Fe₂CdSr₃O₆ (C2/m) / GGA-PBE / Sr–neighbour distance averaged over the 8 closest atoms: 2.688 Å